1. TaHfS2Se2 (P3m1, #156), S-site Cl (next to 3 Hf), 1 out of 8: rVV10 substitutional energy 0.01 eV
2. Pb8Se3Te5 (P2/m, #10), neutral Pb monovacancy (site 3 of 5), 32-atom supercell, elemental reference states: PET-OMAD-S (machine-learned potential) energy of formation 1.48 eV
3. ilmenite-type ZnSnO3 (R-3), (11-20) surface, 10.6 Å film: HSE06 electron affinity 4.98 eV
4. GaInSe2 (Pmma, #51): OFR2 electron band mass 0.13 m_e
5. Al6MoNb (C2/m, #12): PBEsol computed band gap 0.00 eV
6. BeGeN2 (Pna2_1, #33), (1 0 0)-oriented surface, film 10.3 angstroms in thickness: r2SCAN valence band maximum below the vacuum level 5.65 eV
7. Cr2TaNbC4 (R-3m), (11-20) surface, 4.6 Å film: r2SCAN DOS near EF (about ±0.2 eV) 0.484 states/eV per atom, spin polarisation near the Fermi level 27.29 %, highest spin magnetic moment among all atomic sites 1.794 μ_B
8. MoPt2Cu (P4/mmm), (110) surface, 7.8 Å film: HSE06 DOS near EF (about ±0.2 eV) 0.607 states/eV per atom
9. AlPtCoIr (P4mm, #99), (1 1 0)-oriented surface, film 7.8 angstroms in thickness: HSE06 DOS near EF (about ±0.2 eV) 0.364 states/eV per atom, spin polarisation near the Fermi level -33.42 %, highest spin magnetic moment among all atomic sites 2.372 μ_B
10. La2Rh2Zn, (001) film, about 12 Å thick (on the ordered crystal's own axes), with Co for the outermost Rh: optB88-vdW vacuum work function 2.85 eV
11. IrSc2 (Fd-3m, #227), Ir-site Ru, 1 out of 8: SevenNet-l3i5 (machine-learned potential) substitutional energy 1.07 eV
12. V2CrMn (Fm-3m), (110) surface, 6.1 Å film: r2SCAN DOS near EF (about ±0.2 eV) 1.241 states/eV per atom
13. ULiN2 (I4_1/amd, #141), (0 0 1)-oriented surface, film 16.5 angstroms in thickness: r2SCAN valence band maximum below the vacuum level 2.05 eV
14. AgNi3Ca2Sb4 (P-4m2, #115), Ag-site Au, 1 out of 4: r2SCAN DOS near EF (about ±0.4 eV) 0.457 states/eV per atom
15. Al3Ga2InP6 (P-4m2, #115), neutral Ga self-interstitial, 24-atom supercell, elemental reference states: r2SCAN energy of formation 3.51 eV
16. Y3Zr3TaN8 (R-3m), neutral Y interstitial, 60-atom cell, from the pure elements: SevenNet-l3i5 (machine-learned potential) energy of formation -2.97 eV